Calculated properties

Crystal  Symmetry  Case  Theory  Electron band mass [m0]
InSb3S6  Cmc21  free-standing 2D crystal, 2 layers  TASK  0.35